DFT results

[r²SCAN] face-centered cubic rhodium metal: centroid of the occupied rhodium d states = -3.15 eV
[r2SCAN+rVV10] AlScNiS4 in Cc, no. 9: E_f = -1.31 eV/atom
[r²SCAN] Cr3Co7Ga6 in P-4m2: compression modulus = 165 GPa
[r²SCAN] RhCo3Si2 in P-62m, no. 189: E_f = -0.39 eV/atom
[AMSET (on r2SCAN's bands)] TeS2 (tellurium disulfide) in C2, no. 5, light: 520, lifetime: 1, gap: HSE06, bands: semilocal: electron drift mobility in the PV cell = 22.3 cm²/Vs, hole drift mobility in the PV cell = 46.4 cm²/Vs
[r²SCAN] IrCaO4 in Pbcn, no. 60: volume per atom = 13.5 Å^3/atom
[r²SCAN] TiCoN2 in P3m1, no. 156: E_f = -0.88 eV/atom
[r²SCAN] Fe21Zn2Mg7O39N in Cm, no. 8: crystal density = 4.69 g/cc, energy relative to competing phases = 63 meV/atom, atomization energy per atom = 5.12 eV/atom